Formula; System; Method; Remark; log10 of the ratio of the uptake rate on Si₃N₄ to that on SiO₂ at 150 °C; log10 of the ratio of the uptake rate on Si₃N₄ to that on SiO₂ at 250 °C; log10 of the ratio of the uptake rate on Si₃N₄ to that on SiO₂ at 350 °C
amorphous Si₃N₄ with NH₂ and NH site densities of 4.3 and 4.3 nm⁻², respectively, vs. amorphous SiO₂ with an OH site density of 4.1 nm⁻²; initial uptake of HfCl4 with no inhibitor, precursor at 10 Pa; transition-state theory on ωB97M-V//r2SCAN+rVV10 (no better than guessing on published processes); "r2SCAN+rVV10 missed its lab check on sticking probabilities; first steps on ideal surfaces, not a film's selectivity; one patch of a glass that a learned potential made; the slab has a lower form; this approach missed its lab check on selectivity; uptake on Si3N4 may be too high"; 0.0; 0.0; 0.0